Crystal  Symmetry  Case  Functional  VBM depth below vacuum [eV]  measured
SnSSe  P2/m, #10  nanosheet, 1L  HSE06@PBE  6.61  -
magnesium lead tin sulfide (MgPb4SnS6)  P2/m, #10  (110) face, t_film = 7.2 Å  PBEsol  5.10  -
GaAlN2  P3m1  (11-20) surface, 4.7 Å film  PBE  5.45  -
Li2NbBiO6  R-3  (11-20) surface, 7.8 Å film  LDA  7.28  -
(11-20) CsICl2 surface  R-3m, #166  t_film = 12.0 Å  LDA  5.90  -
(10-10) 4H-SiC surface  P63mc, #186  hydrogen-terminated film, 5.4 Å thick  PBEsol  4.99  -
mercury telluride (HgTe)  F-43m, #216  (110) face, t_film = 9.4 Å  HSE06  5.43  HgTe (F-43m): ionisation energy 5.5 eV (photoelectric threshold)
(11-20) ordered Sr0.5Ca0.5Br2 surface  R-3m, #166  t_film = 5.2 Å  LDA  6.02  -
(10-10) ordered Mg0.5Zn0.5O surface  R-3m, #166  t_film = 5.3 Å  HSE06@PBE  6.23  -
cesium iodide (CsI)  -  (110)-oriented film, about 10 Å thick, with rubidium in place of the outermost cesium  PBE  5.06  -
(010) ordered Cd0.5Zn0.5S0.5Se0.5 surface  Pmc21, #26  t_film = 21.1 Å  PBEsol+D3(BJ)  5.64  -
In2PSb  R3m  (11-20) surface, 4.4 Å film  PW91  5.00  -
Al2PAs  P3m1  (11-20) surface, 7.8 Å film  r2SCAN  5.95  -
(100) ordered SrHf0.5Ti0.5O3 surface  I4/m, #87  t_film = 8.4 Å  PBE  6.06  -
(001) MoSBr surface  F-43m, #216  t_film = 10.1 Å  PBE  4.95  -
(311) fluorite-type SrF2 surface  -  t_film = 10.4 Å  PBE0@PBE  9.09  SrF2 (Fm-3m): ionisation energy 10.96 eV (printed as work function, counted from valence band top)